crystal & symmetry & system & method & remark & nuclear quadrupole coupling constant of ¹⁷O [MHz] & atomic spin population (Voronoi partitioning) [electrons] \\
\hline
α-quartz SiO2 & P3221 & C on O's site next to Ge on Si's site, charge 0, spin 1, about C1 symmetry, nucleus: O with 1 Si at 1.61 Å and 1 Ge at 1.74 Å, 2.96 Å from the atom with the most spin & r²SCAN on HSE06 geometries & - & -6.15 & 0.035 \\
monoclinic HfO2 & P21/c & Al on Hf's site next to interstitial F, charge -1, spin 1/2, about C1 symmetry, nucleus: O with 1 O at 2.07 Å, 3 Hf at 2.19 to 2.24 Å and 1 F at 2.36 Å, part of the defect and with the most spin & r²SCAN on HSE06 geometries & this charge is never the stable one & -8.62 & 0.586 \\